DFT results

| formula | symmetry | case | method | remark | result |
|---|---|---|---|---|---|
| (011) CuInTiS4 surface | Imma | Cu-terminated, with 4 S beneath | r²SCAN | - | work function φ 6.3 eV |
| SrCaLaBiO6 | Pc | (10-1) surface, ending in O over O and O | r²SCAN | - | avg. surface energy γ_s 1.14 J/m²; mean tensile surface stress averaged over in-plane directions 1.1 N/m |
| scheelite-type YVO4 | - | nitrogen atom occupying an oxygen lattice site | r2SCAN with HSE06 band edges | further charges may be stable | acceptor ionization energy (0/-) 2.12 eV; (0/-) level's depth below the conduction band minimum 2.28 eV |
| YIr3Ga2 | P6/mmm | (0001) surface, ending in YGa2 over 3 Ir and, on the other side, ending in 3 Ir over YGa2 | r²SCAN | - | avg. surface energy γ_s 2.09 J/m²; mean tensile surface stress averaged over in-plane directions 2.9 N/m |